First-principles data

r2SCAN+rVV10 predicts that a Cu atom (in C5H12CuNO; bonded to O and N, and to 2 O of the surface) of the adsorbed product of the step O-H* + Cu(dmap)2 → O-Cu(dmap)* + Hdmap (dmap = 1-dimethylamino-2-propoxo) on hydroxylated α-cristobalite SiO$_{2}$(101) (single silanols, 4.9 OH/nm²) (coverage 0.61 per nm²) (remark: the product may have lower forms) has a bond length Cu-O of 1.87 Å, a bond length Cu-N of 2.04 Å, a shortest bond length Cu-O (to the surface) of 1.84 Å, a longest bond length Cu-O (to the surface) of 2.24 Å and a height above the adsorbate-free surface's top heavy atom of 0.5 Å.